{"formula": "ordered Hf0.25Zr0.25Ti0.5O2", "sg": "Cmm2, orthorhombic", "case": "+0.5% uniaxial strain along [100]", "xc": "AM05", "remark": "doubtful: the result may have an error that comes from the set-up or the analysis", "effective mass of electrons [m0]": 1.77}
{"formula": "ordered Ga0.625Al0.375S", "sg": "P3m1, trigonal", "case": "on the lattice of Ga5Al3Se8", "xc": "PBE+D3(BJ)", "effective mass of electrons [m0]": 0.25}